Computed values

We ran PBE0-D3(BJ)/SMD//B3LYP-D4 on the aqueous cleavage of the Si-Ge bond of Si(GeH3)(OH)2-GeH3 (a cluster model of SiGe) by NH3 (3 further explicit waters, etchant at 1 mol/L, associative path) (remark: this method missed its lab check) and found that its ΔG of the reactant complex vs. separated reactants (25 °C) is 11.9 kJ/mol, its ΔG‡(TS1) vs. separated reactants (Si–N formation, 25 °C) is 49.1 kJ/mol, its free-energy difference at 25 °C (first intermediate, an adduct, minus separated reactants) is 44.4 kJ/mol, its free energy of intermediate 2, with the bond cleaved and a new group on the centre, relative to the isolated reactants at 25 °C is 67.1 kJ/mol, its ΔG(separated reactants → H-transfer TS3) at 25 °C is 68.3 kJ/mol and its product-complex free energy at 25 °C, referenced to the free reactants is -24.7 kJ/mol.

We ran transition-state theory on r²SCAN+rVV10 on the reaction Mo(NMe2)4 → C8H23MoN4* + H* (by C-H scission, on the surface's metal atoms; Mo(NMe2)4 = tetrakis(dimethylamido)molybdenum) at a full inhibitor layer of bis(dimethylamino)dimethylsilane (bound by SiMe2(NMe2)2 → SiC4H12N* + C2H6N*; 1.1 per nm²) on TiN(100) (clean surface) (in-plane cell area 1.78 nm², pressure of the gas 10 Pa) (remark: not checked against measurements; its electronic state is in doubt; with estimated vibrations) and found that its E<sub>a</sub>(from adsorbed state, 250 °C) in the Arrhenius rate law is 1.68 eV, its log10 of the pre-exponential factor for the reaction from the adsorbed state in s⁻¹ at 250 °C is 8.0, its log10[k(250 °C)/s⁻¹] for the adsorbed precursor state reacting is -8.1 and its log10 of the reactive sticking probability at 250 °C is -20.5.

When a Zn atom (bonded to 4 O; 2.49 Å from the defect) at interstitial H (charge +1; as a hydroxyl; nearest metals Zn at 2.2 Å, Zn at 2.4 Å, Ga at 2.4 Å, Zn at 2.5 Å and Zn at 2.5 Å) in a-In–Ga–Zn–O with cation ratio In:Ga:Zn = 1:3:2 is calculated with r²SCAN (remark: such values missed their lab check; a learned potential made the glass), the ⁶⁷Zn NMR quadrupolar coupling parameter C_Q is 26.0 MHz and the η (EFG) is 0.68.

We ran r²SCAN on HSE06 geometries on nitrogen on the oxygen site in monoclinic gallium(III) oxide (charge +2, spin 1/2, on the O site with 3 Ga at a mean 1.91 Å, about C1 symmetry, nucleus: Ga with 3 O at 1.81 to 1.84 Å and 1 N at 1.95 Å, 1.95 Å from the atom with the most spin) and found that its ⁶⁹Ga nuclear quadrupole coupling eQV_zz/h is 18.8 MHz and its net spin within the atom's Voronoi cell is -0.002 electrons.

We ran HSE06 on r²SCAN+rVV10 geometries on an isolated slab with 6 metal-atom layers built from bulk antipolar Pbca ZrO<sub>2</sub> in the (100) orientation (indices based on a 10.1 × 5.3 × 5.1 Å unit cell, F substituted for 1 O per 27 Å² on each face, 2 F per O removed) (remark: this method missed its lab check; the k-mesh can miss a band edge) and found that its ionization energy from the bulk VBM averaged over both surfaces is 9.85 eV.

When O on N's site next to interstitial H in wurtzite GaN (P63mc) (charge 0, Cs symmetry, local vibrational mode: the highest of 4) is calculated with HSE06 at r²SCAN's lattice, the ω<sub>harm</sub> is 1791 cm⁻¹.

When CH<sub>3</sub>CH<sub>2</sub>CH<sub>3</sub> on Rh(111) is calculated with rev-vdW-DF2 (remark: this method missed its lab check on binding energies), the harmonic free energy of adsorption at 10 Pa and 200 °C is 0.64 eV, the harmonic free energy of adsorption at 10 Pa and 300 °C is 0.86 eV and the harmonic free energy of adsorption at 10 Pa and 400 °C is 1.07 eV.

We ran r²SCAN+rVV10 on Ti adatom on a freestanding GaSe monolayer (remark: the same atoms are lower as another defect; not checked against measurements) and found that its binding energy of the free neutral atom to the sheet (positive if bound) is 2.69 eV.

When the reaction Co(hfac)2* + 2 H* (on O) → Co vacancy holding 2 H + Co(hfac)2(g) at a top Co atom (originally bonded to 5 O) on clean CoO(100) slab (surface area of 1.42 nm² per cell) is calculated with rev-vdW-DF2//r²SCAN+rVV10 (remark: not checked against measurements; a structure isn't fully relaxed; another spin state is close in energy; crowded by its periodic images; its electronic state is in doubt), the E<sub>des</sub> of the etch product is 2.45 eV.

When an antiparallel bilayer of boron phosphide on WS2 midway between AbA Ba and AbA Cb stacking (anion positions in capital letters, lowest plane first, strained to remove the lattice mismatch) is calculated with optB86b-vdW (remark: not checked against measurements; sensitive to the choice of valence shells), the energy relative to AbA Ba stacking is -5.28 meV per unit cell and the interlayer separation measured between the facing planes of atoms is 3.437 angstrom.

When gaseous Mn(thd)2 (thd: 2,2,6,6-tetramethyl-3,5-heptanedionato) is calculated with PBE0-D3(BJ), the d_Mn-O (central atom-ligand bond) is 2.015 angstrom, the IAO charge on the central Mn is 1.41 e and the Bader charge of the central Mn atom is 1.54 e.

When the gas-phase reaction As(OtBu)3 + NH3 → As(NH2)(OtBu)2 + tBuOH is calculated with r²SCAN-D4//PBE0-D3(BJ) (remark: not checked against measurements; the barrier from the reactants' complex may be much higher), the one-step enthalpic barrier at 298 K, measured from the isolated reactants is 135.6 kJ/mol.

We ran HSE06 on r²SCAN geometries on a Ga atom (bonded to 4 O; 3.55 Å from the defect) at an O vacancy holding two H (charge 0; as two H on metals; the missing O was bonded to 1 In and 2 Ga; nearest metals Ga at 2.0 Å, Ga at 2.0 Å, In at 2.4 Å, Zn at 2.9 Å and Zn at 3.0 Å) in InGaZnO<sub>4</sub> with an amorphous structure (remark: such values missed their lab check; a learned potential made the glass) and found that its ⁷¹Ga QCC (C_Q) is -5.8 MHz.

When SiH<sub>3</sub>(NiPr<sub>2</sub>) on clean CoSi<sub>2</sub>(111) with a Si-Co-Si trilayer termination (intact molecule, surface coverage 0.91 nm^-2) is calculated with r²SCAN+rVV10 (remark: at best metastable, as a reacted form is lower in r2SCAN+rVV10), the distortion energy of the surface on adsorption is 0.04 eV, the ΔE<sub>def</sub> of the adsorbate is 0.15 eV, the interaction term of the adsorption energy, with adsorbate and surface in their deformed geometries is -0.93 eV and the adsorption energy contribution from nonlocal vdW correlation is -0.45 eV.

When the reaction C-H* + Hf(NMe2)4 → C-Hf(NMe2)3* + HNMe2 (ligand exchange on a hydrogen-ended surface) on diamond(111), with one H on each top C atom (A = 0.88 nm² per surface cell) is calculated with r²SCAN+rVV10, the ΔE<sub>ZPE</sub> of the overall reaction, from separated reactants to separated products is -0.04 eV.

We ran r²SCAN molecular dynamics on the recoil ejection of SiCl3 from the surface of H-passivated Si<sub>0.5</sub>Ge<sub>0.5</sub>(100)-2×1 (one H on every dimer atom) after an uptake of 3.3 HCl/nm² (single 4.139 eV recoil event, entire SiCl<sub>3</sub> fragment knocked perpendicularly away from the surface, initially held by 1 Si–Ge bond with its Si atom 1.19 Å lower than the highest atom, lateral cell area 1.22 nm², 0 K) and found that its backward pull on the SiCl<sub>3</sub> unit 22.79 fs into the trajectory is 1.86 eV/Å, its backward pull on the SiCl<sub>3</sub> unit 46.99 fs into the trajectory is 1.90 eV/Å, its backward pull on the SiCl<sub>3</sub> unit 75.59 fs into the trajectory is 1.78 eV/Å, its backward pull on the SiCl<sub>3</sub> unit 112.99 fs into the trajectory is 1.44 eV/Å and its backward pull on the SiCl<sub>3</sub> unit 170.19 fs into the trajectory is 0.41 eV/Å.

When the reaction [C2H5S]* + Ru(EtCp)2 → EtCp* + [C2H5S]Ru(EtCp) (Ru(EtCp)2 = bis(ethylcyclopentadienyl)ruthenium) at a full inhibitor layer of ethanethiol (bound by EtSH → C2H5S* + ½ H2; 6.3 per nm²), less one molecule per cell, on clean Ru(0001) surface (in-plane cell area 1.57 nm², pressure of the gas 10 Pa) is calculated with transition-state theory on r²SCAN+rVV10 (remark: not checked against measurements; from a constrained structure, not a true saddle; the final products' energy is unknown; with estimated vibrations), the log10 of the site-normalised net rate (s⁻¹) at 150 °C, parallel reactions not considered is -54.5, the log10 of the site-normalised net rate (s⁻¹) at 250 °C, parallel reactions not considered is -44.4 and the log10 of the site-normalised net rate (s⁻¹) at 350 °C, parallel reactions not considered is -37.5.

When an In atom (bonded to 6 O; 3.61 Å from the defect) at an O vacancy (charge +2; the missing O was bonded to 3 In and 1 Zn; nearest metals Zn at 2.1 Å, In at 2.5 Å, In at 2.8 Å, In at 2.9 Å and Zn at 3.2 Å) in a-In–Ga–Zn–O with cation ratio In:Ga:Zn = 5:1:3 is calculated with HSE06 on r²SCAN geometries (remark: such values missed their lab check, which had only other elements; a learned potential made the glass; includes a lasting rearrangement of the glass), the ¹¹⁵In NQCC (C_Q) is -325 MHz.

We ran HSE on an N vacancy near the pseudomorphic Al<sub>0.25</sub>Ga<sub>0.75</sub>N/GaN(0001) interface (1.6 Å into the Al0.25Ga0.75N from interface 2, the N face, (000-1), of GaN against Al0.25Ga0.75N, at a site bonded to 1 Al + 3 Ga) (remark: one site in one model; a metastable level; this method missed its lab check) and found that its defect transition level (+3/+2) above E<sub>V</sub> of GaN is 0.50 eV, its conduction band minimum of GaN minus the (+3/+2) charge transition level is 2.72 eV, its defect transition level (+3/+2) above E<sub>V</sub> of Al<sub>0.25</sub>Ga<sub>0.75</sub>N is 0.72 eV, its conduction band minimum of Al<sub>0.25</sub>Ga<sub>0.75</sub>N minus the (+3/+2) charge transition level is 2.99 eV, its defect transition level (+2/+1) above E<sub>V</sub> of GaN is 0.39 eV and its conduction band minimum of GaN minus the (+2/+1) charge transition level is 2.82 eV.

We ran r²SCAN on (111) cleavage through a layer of substitutional Mo on Cu sites in cubic Cu (copper) (Fm-3m, no. 225) (Γ_Mo = 4.52 nm⁻² (1 per 4 primitive 2D cells), cell charge q = 0, cleaved between atomic planes spaced by 2.06 Å) and found that its rigid decohesion energy at an opening of 0.25 Å is 0.280 J/m², its rigid decohesion energy at an opening of 0.45 Å is 0.709 J/m², its rigid decohesion energy at an opening of 0.49 Å is 0.799 J/m², its rigid decohesion energy at an opening of 0.65 Å is 1.160 J/m², its rigid decohesion energy at an opening of 0.9 Å is 1.667 J/m² and its rigid decohesion energy at an opening of 1.4 Å is 2.388 J/m².

When gaseous SiCl3(Me-amd) (name: trichloro(N,N'-dimethylacetamidinato)silane) is calculated with ωB97M-V//ωB97X-D3(BJ), the energy change of the cation on relaxation from the neutral geometry is -0.37 eV.

We ran r²SCAN on the coherent twin boundary on (111) in Pt (Fm-3m) (under 3% tensile strain along the plane's normal, counting the work against that constant stress) (remark: rough) and found that its expansion normal to the fault plane is 0.05 angstrom.

When the reaction Hf(DME)* + 4 Cl* → Hf vacancy + HfCl4(DME)(g) (DME = 1,2-dimethoxyethane) at a top Hf atom (originally bonded to 4 O and 3 Cl) on chlorinated monoclinic HfO2(-111), with 9.2 Cl per nm² (1.31 nm² cell) is calculated with HSE06-D3(BJ)//r²SCAN+rVV10 (remark: not checked against measurements; includes the strain of a crowded layer; may include a rearrangement of the surface), the E<sub>des</sub> of the etch product is 1.78 eV.

When the gas-phase reaction NbF5(NMe3) → NbF5 + NMe3 is calculated with a collision-limit estimate on ωB97M(2)//PBE0-D3(BJ) (remark: not checked against measurements), the upper bound on log10(k∞/s⁻¹) at 200 °C is 3.6, the upper bound on log10(k∞/s⁻¹) at 300 °C is 6.1 and the upper bound on log10(k∞/s⁻¹) at 400 °C is 7.8.

We ran scalar-relativistic Hartree-Fock on an isolated pair of neutral Rb atoms (lowest electronic state found, classical scattering by the repulsive part of the potential, by centre-of-mass energy) (remark: not checked against measurements) and found that its momentum transfer cross-section σ<sub>mt</sub> at a collision energy of 100 eV is 5.55 Å², its momentum transfer cross-section σ<sub>mt</sub> at a collision energy of 300 eV is 3.14 Å², its momentum transfer cross-section σ<sub>mt</sub> at a collision energy of 1000 eV is 1.56 Å² and its momentum transfer cross-section σ<sub>mt</sub> at a collision energy of 3000 eV is 0.816 Å².

When a suspended (010)-oriented film, 1.84 nm in thickness, of orthorhombic NiSi (nickel monosilicide) (Pnma, no. 62) (thickness: 11 atomic layers, top-side adsorbate: ordered H at 3.5 atoms/nm², temperature: 300 K, transport direction: [100]) is calculated with RPBE on rescaled r²SCAN geometries (remark: not checked against measurements), the Sharvin conductance per unit width with E<sub>F</sub> shifted by -0.2 eV is 10.8 G₀/nm, the Sharvin conductance per unit width with E<sub>F</sub> shifted by -0.1 eV is 11.2 G₀/nm, the Sharvin conductance per unit width with E<sub>F</sub> shifted by +0.1 eV is 12.3 G₀/nm and the Sharvin conductance per unit width with E<sub>F</sub> shifted by +0.2 eV is 12.0 G₀/nm.

We ran r²SCAN on interstitial H near the interface of HfO2/SiO2 on Si0.75Ge0.25(001) strained to Si (0.7 Å into the amorphous SiO2 from interface 4, the lower (001) face of Si0.75Ge0.25 against SiO2, bonded to 1 O at charge +1, bonded to 1 Si at charge -1) (remark: one site in one model; the defect moves or rebonds away from this site; not converged with the cell's size; its depth differs with its charge; the same calculation in HSE06 missed its lab check) and found that its defect effective U parameter centered on charge state 0 is -1.78 eV.

We ran r²SCAN+rVV10 on W(NtBu)2(NMe2)2 adsorbed on a free monolayer of MoS2 (intact molecule, surface coverage 0.72 nm^-2) (remark: not checked against measurements) and found that its adsorption energy E<sub>ads</sub> (negative = exothermic) is -0.84 eV.

When the reaction AcOH → C2H3O* + O* + H* (in which further bonds part too; AcOH = acetic acid) on clean Mo(110) surface (A = 1.12 nm² per cell) is calculated with r²SCAN+rVV10, the Bader charge on the reacting H atom in the transition state is 0.13 e.

When an isolated pair of neutral Ir and Pt atoms (lowest electronic state found, spin-unrestricted) is calculated with scalar-relativistic r²SCAN, the ⟨S^2⟩ at 0.45 Å separation is 0.76, the ⟨S^2⟩ at 0.5 Å separation is 0.75, the ⟨S^2⟩ at 0.6 Å separation is 0.75, the ⟨S^2⟩ at 0.7 Å separation is 1.68, the ⟨S^2⟩ at 0.8 Å separation is 3.76 and the ⟨S^2⟩ at 0.9 Å separation is 3.76.

We ran r²SCAN on nickel on a lattice site in Si (silicon) (uncharged) (remark: rough, as its electronic state depends on the k-points; rough, as an atom is too loosely held to be harmonic) and found that its smallest eigenvalue of the on-site force-constant matrix of Ni is 9.5 eV/Å², its on-site force constant of Ni along the intermediate principal axis is 9.8 eV/Å² and its on-site force constant of Ni along the stiffest direction is 15.8 eV/Å².

When Al(C<sub>2</sub>H<sub>5</sub>)F* dissociation into AlF* and C<sub>2</sub>H<sub>5</sub>* on the Al/Rh-terminated RhAl(110) surface is calculated with harmonic transition-state theory on rev-vdW-DF2 (remark: this method missed its lab check on barriers), the log10 of the rate constant of the forward reaction in s⁻¹ at 200 °C is 6.3, the log10 of the rate constant of the forward reaction in s⁻¹ at 300 °C is 7.4, the log10 of the rate constant of the forward reaction in s⁻¹ at 400 °C is 8.2 and the log₁₀(k_−1/s⁻¹), reverse step, per site with θ = 1 for each reacting adsorbate, T = 300 °C is 8.6.